| crystal | symmetry | functional | volume [Å³ per atom] |
|---|---|---|---|
| BiSbTe3 | R3m, rhombohedral | MACE-MPA-0+D3(BJ) (machine-learned potential) | 33 |
| Au2HgSiTe4 | I-42m | DFT-LDA | 29 |